First-principles data

YIn7 in Fm-3m, No. 225, neutral O_i, periodic cell with 32 atoms by r²SCAN → largest shift of a host atom 0.214 Å
Sc10Ge3Te3 in P-62m, No. 189, neutral Ge_Te, periodic cell with 32 atoms by rev-vdW-DF2 → density of states within about 0.4 eV of the Fermi level 0.827 states/eV per atom
CaAu10Cu2 in P-1, No. 2, neutral N_i, 26-atom supercell, elemental reference states by r²SCAN+SOC (remark: doubtful: it includes the strain energy of another functional's geometry) → formation energy 2.3 eV
HfTi2MoN4 in P-3m1, No. 164, (11-20) surface, 4.4 Å thick film by HISS → density of states within about 0.2 eV of the Fermi level 0.317 states/eV per atom
Ba2CuAg3O4 in C2/m, No. 12 by HSE → median energy of the optical transitions 6.818 eV
MgLa2Pt2Al3 in Cm, No. 8, (010) surface, 4.3 Å thick film by GGA-PBEsol → work function 3.6 eV
In2Ga3PSb4 in R3m, (11-20) surface, 4.3 Å film by r²SCAN+rVV10+SOC (remark: doubtful: it includes the strain energy of another functional's geometry) → surface energy 0.4 J/m2
Co2NiAl5 in I4mm, No. 107, (100) surface, 9.9 Å thick film by r²SCAN → density of states within about 0.2 eV of the Fermi level 0.491 states/eV per atom
NiCuZnAl in P4mm, No. 99, (110) surface, 6.1 Å thick film by GGA-PBEsol → surface energy 1.6 J/m2
NbPd6Sn in P4/mmm, No. 123 by GGA-PBEsol → density of states within about 0.4 eV of the Fermi level 0.545 states/eV per atom
YRu2GeSi in I4mm, No. 107, (100) surface, 8.3 Å thick film by r²SCAN-L → work function 4.3 eV
TiVS3 in P21/m, (010) surface, 9.7 Å film by GGA-PBEsol → work function 4.9 eV
RbLiCl2 in P4/nmm, (100) surface, 7.1 Å film by HSE12s (remark: doubtful: it includes the strain energy of another functional's geometry) → surface energy 0.2 J/m2
Ca2RhF8 in C2/m, (001) surface, 8.5 Å film by vdW-DF2 (remark: doubtful: it includes the strain energy of another functional's geometry) → surface energy 0.6 J/m2
PdCu2 in I4/mmm, No. 139, (001) surface, 8.9 Å thick film by TM → calculated band gap 0.0 eV
MgGeN2 in I-42d, (110) surface, 6.6 Å film by HSE → surface energy 1.9 J/m2
Y8CGe3Te4 in R-3m, As substituting for Ge, 1 in 6 by HSE → calculated gap between filled and empty levels 0.000 eV
Pb2HgS3 in C2/m, No. 12, (100) surface, 6.0 Å thick film by HISS+SOC (remark: doubtful: it includes the strain energy of another functional's geometry) → surface energy 0.5 J/m2
InCrO3 in R-3, (0001) surface, 9.4 Å film by GGA-PBEsol → ionization energy 3.8 eV
CaB12Sn in Fm-3m, C substituting for B, 1 in 48 by HSE → substitution energy 1.0 eV
SrCuMnSe3 in Cmcm, No. 63 by r²SCAN → calculated band gap 0.0 eV
LaAuO3 in P21/m, neutral Cu interstitial, 30-atom cell by HSE → largest shift of a host atom 0.466 Å
rock-salt HfN in Fm-3m by rev-vdW-DF2 → density of states within about 0.4 eV of the Fermi level 0.293 states/eV per atom
beta-Cr2N in P-31m, (10-10) surface, 4.1 Å film by HSE12s (remark: doubtful: it includes the strain energy of another functional's geometry) → surface energy 2.7 J/m2
LaYGa2 in I4/mmm by GGA-PBEsol → density of states within about 0.4 eV of the Fermi level 0.543 states/eV per atom
ordered Cd0.25Hg0.75S0.5Te0.5 in R3m, No. 160, neutral V_Cd, 32-atom supercell, elemental reference states by r²SCAN+D3(BJ)+SOC (remark: doubtful: it includes the strain energy of another functional's geometry) → formation energy 2.0 eV
MgZn2F6 in P-31m, No. 162, (10-10) surface, 4.4 Å thick film by vdW-DF3-opt2 → electron affinity 3.9 eV
AgCu6In in P-6m2, No. 187, Mn_Cu (site 1 of 2), 1 out of 18 by HSE → density of states within about 0.4 eV of the Fermi level 0.208 states/eV per atom, spin polarisation near the Fermi level -5.48 %, net spin moment of the cell 4.447 μB, largest spin moment on one atom 4.348 μB
ordered Sn0.3Si0.7 in Imm2, No. 44, Bi_Si (site 1 of 7), 1 out of 21 by TM → density of states within about 0.4 eV of the Fermi level 0.173 states/eV per atom
Hf5Ge3 in P63/mcm, W substituting for Ge, 1 in 12 by r²SCAN+SOC → density of states within about 0.4 eV of the Fermi level 0.539 states/eV per atom
Zr3CrAl2C2 in P3m1, No. 156, neutral V_Zr (site 2 of 3), periodic cell with 32 atoms by GGA-PBEsol → density of states within about 0.4 eV of the Fermi level 0.562 states/eV per atom, spin polarisation near the Fermi level 8.71 %, net spin moment of the cell 3.857 μB, largest spin moment on one atom 1.577 μB
Y5PtAu4 in P4/mmm, No. 123, (110) surface, 10.0 Å thick film by GGA-PBEsol → density of states within about 0.2 eV of the Fermi level 0.797 states/eV per atom